Calculated properties

According to HSE06, C14H10Br2CuN4 in P21/c has a calculated least direct gap of 2.76 eV.
At the HSE06 level, CaMg2Br6 in C2/m shows a calculated least direct gap of 5.42 eV, a calculated band gap with spin-orbit coupling of 5.29 eV and a calculated least direct gap with spin-orbit coupling of 5.29 eV.
According to HSE06, SrCrF5 in C2/c has a calculated least direct gap of 5.07 eV.
According to HSE06, PaTl$_3$Po$_4$ in Cmmm has a calculated least direct gap of 0.83 eV, a calculated band gap with spin-orbit coupling of 0.17 eV and a calculated least direct gap with spin-orbit coupling of 0.36 eV.
At the HSE06 level, CdCrO$_4$ in C2/m shows a calculated least direct gap of 3.85 eV and a calculated band gap with spin-orbit coupling of 3.77 eV.
At the HSE06 level, K$_6$H$_2$ClF$_3$ in C2/m shows a calculated least direct gap of 5.05 eV and a calculated band gap with spin-orbit coupling of 4.84 eV.
According to HSE06, Cd$_2$SnBr$_6$ in C2/m has a calculated least direct gap of 3.55 eV, a calculated band gap with spin-orbit coupling of 3.02 eV and a calculated least direct gap with spin-orbit coupling of 3.46 eV.
At the HSE06 level, Mg$_2$FeF$_6$ in P4$_2$/mnm shows a calculated least direct gap of 4.41 eV.